Simulation summary

According to hybrid DFT (HSE06), vanadium replacing Si adjacent to B replacing C in 4H-SiC in P6₃mc (4H polytype, charge -1, spin 1/2, on the quasi-cubic site of C and the quasi-cubic site of Si, about Cs symmetry, nucleus: Si with 4 C at 1.85 to 1.89 Å, 3.1 Å from the atom with the most spin, mean of 2 alike) (remark: a mean over unlike nuclei or directions; sensitive to the k-mesh; the isotropic part lacks core polarization) has an A_iso(²⁹Si) of -26.9 MHz and a ²⁹Si dipolar hyperfine coupling T (A∥ = a_iso + 2T) of -1.61 MHz. At the r2SCAN on HSE06 geometries level, Au on Si's site next to Bi on Si's site in diamond cubic Si in Fd-3m (charge +1, spin 3/2, about C3v symmetry, nucleus: Si with 4 Si at 2.35 to 2.36 Å, 5.92 Å from the atom with the most spin, mean of 6 alike) (remark: the ground state is unsure; the isotropic part lacks core polarization) shows an A_iso(²⁹Si) of -6.86 MHz and a ²⁹Si dipolar hyperfine coupling T (A∥ = a_iso + 2T) of -1.49 MHz. At the PBEsol on HSE06 geometries level, Co_Si in sinoite (Si₂N₂O) (charge 0, spin 5/2, about C1 symmetry, nucleus: Si with 1 O at 1.62 Å and 3 N at 1.71 to 1.73 Å, 3.06 Å from the atom with the most spin) (remark: the isotropic part lacks core polarization) shows an A_iso(²⁹Si) of -2.72 MHz and a ²⁹Si dipolar hyperfine coupling T (A∥ = a_iso + 2T) of -0.65 MHz. According to DD-PBE0 on HSE06 geometries, Cd_Si in beta-Si₃N₄ (charge 0, spin 1, about Cs symmetry, nucleus: Si with 4 N at 1.72 to 1.73 Å, 1.73 Å from the atom with the most spin) (remark: the isotropic part lacks core polarization) has an A_iso(²⁹Si) of 14.3 MHz and a ²⁹Si dipolar hyperfine coupling T (A∥ = a_iso + 2T) of -0.16 MHz. According to DD-PBE0 on HSE06 geometries, the Ga_Si–Ga_Si complex in zinc-blende Si₀.₅Ge₀.₅ in F-43m (an ordered alloy, charge -1, spin 1/2, about C2v symmetry, nucleus: Si with 4 Ge at 2.39 to 2.41 Å, 4.58 Å from the atom with the most spin, mean of 4 alike) (remark: the cell is far too small for this state; the isotropic part lacks core polarization) has an A_iso(²⁹Si) of 2.07 MHz and a ²⁹Si dipolar hyperfine coupling T (A∥ = a_iso + 2T) of -0.86 MHz. According to r2SCAN on HSE06 geometries, the Si_Al–Sc_Al complex in wurtzite AlN (charge 0, spin 1/2, about C1 symmetry, nucleus: Si with 4 N at 1.71 to 1.79 Å, part of the defect, 3.18 Å from the atom with the most spin) (remark: the isotropic part lacks core polarization) has an A_iso(²⁹Si) of -37.7 MHz and a ²⁹Si dipolar hyperfine coupling T (A∥ = a_iso + 2T) of -1.81 MHz. At the DD-PBE0 on HSE06 geometries level, the Hᵢ–Si_Y complex in bixbyite Y₂O₃ (charge +1, spin 1/2, on the Y site with 6 O at a mean 2.28 Å, about C1 symmetry, nucleus: Si with 3 O at 1.66 to 1.67 Å, part of the defect and with the most spin) (remark: this charge is never the stable one; the isotropic part lacks core polarization) shows an A_iso(²⁹Si) of -868 MHz and a ²⁹Si dipolar hyperfine coupling T (A∥ = a_iso + 2T) of -49.3 MHz. According to r2SCAN on HSE06 geometries, the Oᵢ–S_O complex in alpha-quartz SiO₂ in P3₂21 (charge -1, spin 1/2, about C1 symmetry, nucleus: Si with 4 O at 1.59 to 1.64 Å, 2.89 Å from the atom with the most spin) (remark: this charge is never the stable one; the isotropic part lacks core polarization) has an A_iso(²⁹Si) of 12.6 MHz and a ²⁹Si dipolar hyperfine coupling T (A∥ = a_iso + 2T) of -0.32 MHz. At the r2SCAN on HSE06 geometries level, the Hᵢ–Al_Si complex in hafnon (HfSiO₄) (charge -1, spin 1/2, about C1 symmetry, nucleus: Si with 4 O at 1.63 to 1.64 Å, 1.95 Å from the atom with the most spin) (remark: this charge is never the stable one; the isotropic part lacks core polarization) shows an A_iso(²⁹Si) of 24.3 MHz and a ²⁹Si dipolar hyperfine coupling T (A∥ = a_iso + 2T) of -1.50 MHz. According to PBEsol on HSE06 geometries, the Sn_Hf–Si_Hf complex in monoclinic HfO₂ in P2₁/c (charge -1, spin 1/2, about C1 symmetry, nucleus: Si with 4 O at 1.65 to 1.72 Å, part of the defect, 3.92 Å from the atom with the most spin) (remark: this charge is never the stable one; the isotropic part lacks core polarization) has an A_iso(²⁹Si) of -26.9 MHz and a ²⁹Si dipolar hyperfine coupling T (A∥ = a_iso + 2T) of -1.05 MHz. According to r2SCAN on HSE06 geometries, the Hᵢ–Si_La complex in hexagonal La₂O₃ (charge +1, spin 1/2, about C1 symmetry, nucleus: Si with 4 O at 1.64 to 1.67 Å, part of the defect, 4.07 Å from the atom with the most spin) (remark: this charge is never the stable one; probably depends on the cell's size; the isotropic part lacks core polarization) has an A_iso(²⁹Si) of -12.3 MHz and a ²⁹Si dipolar hyperfine coupling T (A∥ = a_iso + 2T) of -0.29 MHz.